Computed values

compound; system; functional; remark; ⁶⁷Zn quadrupole coupling C_Q (eQV_zz/h) [MHz]
amorphous InGaZnO₄ cooled from the melt at 3 K/ps; Zn atom (bonded to 4 O at 1.87 to 2.13 Å), undefected host, quenched structure no. 2; LAK on r2SCAN geometries; "such values missed their lab check; a learned potential made the glass"; 28.1